{"formula": "hafnium silicide (Hf₂Si)", "sg": "I4/mcm, tetragonal", "case": "(001) biaxial strain, ε = +2.4%", "xc": "DFT-HSE06", "remark": "without LO-TO splitting", "highest phonon wavenumber at q = 0 (without LO–TO splitting) [cm^-1]": 343}
{"formula": "ordered LuW₀.₅Mo₀.₅", "sg": "P4mm, tetragonal", "case": "fixed Sc₂WMo cell", "xc": "DFT-PBEsol", "phonon-limited in-plane resistivity ρ_ab at 300 K [μΩ-cm]": 18.68, "ρ_ph(300 K) along c [μΩ-cm]": 28.28, "λ_e-ph": 0.380, "electronic mean free path at T = 300 K [nm]": 6.239}
{"formula": "La2OS2", "sg": "P4/nmm", "xc": "DFT (LDA)", "cell volume per atom [Å3/atom]": 23.0}
{"formula": "Zr₃Rh intermetallic", "sg": "Pm-3n, cubic", "xc": "SevenNet-0 (machine-learned potential)", "formation energy from the elements [eV per atom]": -0.33}
{"formula": "Sc₂Pd₂Zn intermetallic", "sg": "C2/m, monoclinic", "xc": "DFT-r2SCAN", "lattice parameter a [Å]": 6.973, "b-axis lattice constant [Å]": 7.646, "unit-cell edge length c [Å]": 4.248, "D_calc [g/cc]": 6.802, "mean nearest-neighbour distance [Å]": 2.631, "mean nearest-neighbour (NN) distance of palladium for a coordination number of 10 [Å]": 2.783}
{"formula": "HfMoS₃Te", "sg": "P3m1, trigonal", "xc": "r2SCAN+D3(BJ)", "cell volume per atom [Å3/atom]": 21.3}
{"formula": "gold indium telluride (AuInTe₄)", "sg": "C2/m, monoclinic", "xc": "DFT-r2SCAN", "cell volume per atom [Å3/atom]": 30.2}
{"formula": "Hg₅S₂Te₄Zn", "sg": "P3m1, trigonal", "xc": "Stillinger-Weber (force field)", "remark": "without LO-TO splitting", "highest phonon wavenumber at q = 0 (without LO–TO splitting) [cm^-1]": 326}
{"formula": "tantalum tungsten nitride (TaWN₂)", "sg": "P31m, trigonal", "xc": "DFT-HSE06", "calculated energy gap [eV]": 0.00}
{"formula": "ordered ZrSSe₀.₅Te₀.₅", "sg": "P3m1, trigonal", "xc": "LAK", "average DOS within approximately ±0.2 eV of the Fermi level [states/eV per atom]": 0.160}
{"formula": "Y₃Au₂CuAl₃ intermetallic", "sg": "P-62m, hexagonal", "xc": "r2SCAN+rVV10", "average DOS within approximately ±0.2 eV of the Fermi level [states/eV per atom]": 0.415}
{"formula": "ordered RbCl₀.₂I₀.₈", "sg": "Immm, orthorhombic", "xc": "RS-DDH", "calculated energy gap [eV]": 6.38}